DFT results

According to r²SCAN, LiAu6In (P-6m2) has a σ_abs/V for a small spherical nanoparticle in water at λ = 400–700 nm of 26 μm²/μm³ and a σ_abs/V for a small spherical nanoparticle in water at λ = 700–1350 nm of 1.9 μm²/μm³.

According to r²SCAN, In2AuAg3 (Cmmm) has a σ_abs/V for a small spherical nanoparticle in water at λ = 400–700 nm of 14 μm²/μm³ and a σ_abs/V for a small spherical nanoparticle in water at λ = 700–1350 nm of 2.0 μm²/μm³.

At the r²SCAN level, AlPdSm (Pnma) shows a σ_abs/V for a small spherical nanoparticle in water at λ = 400–700 nm of 20 μm²/μm³ and a σ_abs/V for a small spherical nanoparticle in water at λ = 700–1350 nm of 4.5 μm²/μm³.

According to r²SCAN, WV8Hf3 (P3m1) has a σ_abs/V for a small spherical nanoparticle in water at λ = 400–700 nm of 9.9 μm²/μm³ and a σ_abs/V for a small spherical nanoparticle in water at λ = 700–1350 nm of 3.6 μm²/μm³.